formula & case & theory & mean Te–host bond length with Te in the top atomic layer [Å] & mean Te–host bond distance with Te in the 2nd atomic layer [Å] & average tellurium–host bond length (tellurium in the third atomic layer) [Å] & d̄_Te-host, fourth atomic layer [Å] & average Te–host bond length for Te in the sixth atomic layer [Å] \\
\hline
clean GaAs(110) & neutral Te atom on As's site, 1.35 nm² cell & r²SCAN+rVV10 & 2.67 & 2.69 & 2.69 & 2.68 & 2.67 \\